Simulation summary

We ran r²SCAN on monoclinic Bi$_{3}$In$_{3}$TeSe$_{5}$ (space group Cm, monoclinic) (remark: doubtful) and found that its static dielectric constant is 63.5.
We ran PBEsol on a freestanding sheet of Mo$_{3}$W$_{2}$S$_{2}$Se$_{8}$ and found that its EA is 3.74 eV.
We ran rVV10 on cubic OsBa$_{2}$H$_{6}$(111) surface (space group Fm-3m, cubic) (slab thickness = 4.6 Å) and found that its ionization potential (IP) is 2.68 eV.
We ran PBEsol on Y replacing Zr in trigonal TaZr$_{2}$Ba$_{3}$O$_{9}$ (space group P-3m1, trigonal) (1 in every 4 substituted) and found that its substitution energy E$_{sub}$ is -0.48 eV.
When vanadium replacing Hf in monoclinic TiZr$_{3}$Hf$_{2}$N$_{6}$ (space group C2/m, monoclinic) (1 in every 6 substituted) is calculated with HSE06 (remark: doubtful: the cells may be in different spin or electronic states, so their differences needn't come from the stated change), the substitution energy E$_{sub}$ is 0.68 eV.
We ran r²SCAN on monoclinic Ni$_{5}$Pd$_{2}$Pt$_{2}$(100) surface (space group C2/m, monoclinic) (slab thickness = 5.2 Å) (remark: doubtful: it includes the strain energy of another functional's geometry) and found that its specific surface energy is 2.20 J/m2.
We ran PBEsol on Si replacing Bi in orthorhombic BiAuOS (space group Cmme, orthorhombic) (1 in every 8 substituted) and found that its DOS near E$_{F}$ (about ±0.4 eV) is 0.124 states/eV per atom.
We ran HSE06 on Zn replacing Co (next to 6 Co and 6 Ni) in trigonal Ni$_{5}$Co$_{2}$Fe$_{3}$ (space group P3m1, trigonal) (25% Zn substitution) (remark: doubtful: the run may have ended in a false, metastable or unconverged electronic or spin state) and found that its DOS near E$_{F}$ (about ±0.4 eV) is 0.456 states/eV per atom, its spin polarization near the Fermi level is -51.45 %, its total spin magnetic moment of the cell is 32.85 Bohr magnetons and its maximum atom-resolved spin moment is 3.221 Bohr magnetons.
When PbFCl-type GdOCl is calculated with PBEsol+SOC, the maximum atom-resolved spin moment is 6.739 Bohr magnetons and the maximum absolute site-resolved orbital moment m$_{orb}$ is 0.016 Bohr magnetons.
When monoclinic SnZnAsSb (space group Cc, monoclinic) is calculated with optB86b-vdW (remark: doubtful: it includes the strain energy of another functional's geometry), the heat of formation is -0.07 eV/atom.
We ran LDA on orthorhombic Al$_{2}$Ti(100) surface (space group Pmmn, orthorhombic) (slab thickness = 6.2 Å) and found that its calculated band gap E$_{g}$ is 0.00 eV.
We ran DD-RSH-CAM on rhombohedral Au$_{3}$Rb$_{2}$CsAs$_{2}$ (space group R-3m, rhombohedral) and found that its calculated band gap E$_{g}$ is 2.10 eV.
When tetragonal Pt$_{4}$Fe(110) surface (space group I4/m, tetragonal) (slab thickness = 4.3 Å) is calculated with HISS (remark: doubtful: the cells may be in different spin or electronic states, so their differences needn't come from the stated change), the work function Φ is 5.12 eV.
When monoclinic AlIn$_{4}$N$_{5}$(010) surface (space group Cm, monoclinic) (slab thickness = 6.9 Å) is calculated with r2SCAN+D3(BJ), the calculated direct gap E$_{g}$,dir is 0.936 eV.
We ran HSEsol on orthorhombic Mo$_{3}$V$_{13}$ (space group Amm2, orthorhombic) and found that its DOS near E$_{F}$ (about ±0.4 eV) is 1.062 states/eV per atom.
We ran PBEsol on the neutral Si vacancy in monoclinic RuNb$_{2}$Si$_{2}$ (space group C2/m, monoclinic) (30 atoms per supercell, pure elements as reference) and found that its ΔE$_{f}$ is 3.92 eV.
When monoclinic InSbS$_{3}$ (space group C2/m, monoclinic) is calculated with SevenNet-l3i5+D3(BJ) (machine-learned potential) (remark: without LO-TO splitting), the highest Γ-point phonon frequency is 320 cm⁻¹.
When As replacing O (site 1 of 4) in monoclinic Al$_{4}$SrO$_{7}$ (space group C2/c, monoclinic) (1 in every 28 substituted) is calculated with SCAN+rVV10 (remark: doubtful: it includes the strain energy of another functional's geometry), the substitution energy E$_{sub}$ is 8.19 eV.
We ran PET-MAD-S 1.6 (machine-learned potential) on a neutral H interstitial defect in tetragonal Ga$_{4}$Cu$_{3}$La (space group P4/mmm, tetragonal) (32 atoms per supercell, pure elements as reference) and found that its ΔE$_{f}$ is -0.17 eV.
When the neutral Sn vacancy in orthorhombic SnPdPtRh (space group Pmmm, orthorhombic) (cell size N$_{atoms}$ = 32) is calculated with r²SCAN, the DOS near E$_{F}$ (about ±0.4 eV) is 0.849 states/eV per atom.
We ran LAK on Mg3RhAl3Si2 (space group P31m) and found that its DOS near E$_{F}$ (about ±0.4 eV) is 0.315 states/eV per atom.
When SbSe2 (space group C2/m) is calculated with LDA, the calculated direct gap E$_{g}$,dir is 0.729 eV.
We ran PET-MAD-S 1.6+D3(BJ) (machine-learned potential) on Cu2TeBr6 (space group R-3) and found that its Hill shear modulus is 8.46 GPa, its VRH Young's modulus is 21.71 GPa, its single-crystal elastic constant C11 is 41.65 GPa, its single-crystal elastic constant C12 is 16.13 GPa, its single-crystal elastic constant C13 is 6.55 GPa and its single-crystal elastic constant C33 is 20.71 GPa.
We ran HSE06 on Bi replacing Te in orthorhombic VCu$_{3}$Se$_{2}$Te$_{2}$ (space group Cmm2, orthorhombic) (1 in every 8 substituted) (remark: doubtful: it includes the strain energy of another functional's geometry) and found that its substitution energy E$_{sub}$ is 1.99 eV.